DFT results

Q: What does r²SCAN give for tetragonal MoSc (space group No. 129) (remark: metallic, and in good metals electrons carry most of the heat)?
A: The Wiedemann–Franz electronic thermal conductivity at room temperature is 39 W m⁻¹ K⁻¹, the bulk modulus divided by modulus of rigidity is 1.81, the longitudinal wave speed cL is 5.37 km s⁻¹, the S-wave velocity VS is 3.03 km s⁻¹, the mean sound velocity vm is 3.37 km s⁻¹, the θD is 372 K and the minimum phonon thermal conductivity is 0.88 W m⁻¹ K⁻¹.

Q: What does r²SCAN give for tetragonal Au₄LaPd₂ (space group No. 139) (remark: metallic, and in good metals electrons carry most of the heat)?
A: The Wiedemann–Franz electronic thermal conductivity at room temperature is 51 W m⁻¹ K⁻¹, the bulk modulus divided by modulus of rigidity is 3.69, the longitudinal wave speed cL is 3.55 km s⁻¹, the S-wave velocity VS is 1.58 km s⁻¹, the mean sound velocity vm is 1.79 km s⁻¹, the θD is 199 K and the minimum phonon thermal conductivity is 0.52 W m⁻¹ K⁻¹.